NbSSe in R3m, rhombohedral, free-standing 2D crystal, thickness of 3 layers by PBE+D3(BJ) => nearest-neighbor distance averaged over all atoms 2.508 Å, distance between the outermost atomic planes 15.47 Å, mean interlayer distance 6.108 Å